We ran r2SCAN+rVV10 on a surface Ru atom (bonded to 9 Ru, and to N of the adsorbate; 0.1 Å above the adsorbate-free surface's top heavy atom; one of 2 alike) beside intact adsorbed SiMe2(NMe2)2 on pristine Ru(0001) (areal coverage of 0.99 per square nanometer) and found that its shortest bond length Ru-Ru is 2.64 Å, its longest bond length Ru-Ru is 2.74 Å and its bond length Ru-N (to the adsorbate) is 2.31 Å.